Computed values

* SiO2(101) (α-cristobalite, single SiOH: 4.9 nm⁻²), surface O atom (bonded to H and Si, and to Al of the adsorbate; 0.3 Å below the adsorbate-free surface's top heavy atom) beside intact adsorbed AlH3(NEtMe2), coverage 0.61 × 10¹⁴ cm⁻²: r2SCAN on r2SCAN+rVV10 geometries Bader charge of O (ground state) -1.52 e, Bader charge of O (with the core hole, counting its charge) -0.91 e
* bare m-HfO2(-111) surface, surface O atom (bonded to 3 Hf, and to Mo of the adsorbate; 0.3 Å below the adsorbate-free surface's top heavy atom) beside intact adsorbed MoF6, coverage 0.76 × 10¹⁴ cm⁻²: r2SCAN on r2SCAN+rVV10 geometries (remark: at best metastable, as a reacted form is lower; less sure, as electrons probably drifted into a level that the hole pulls down) Bader charge of O (with the core hole, counting its charge) -0.73 e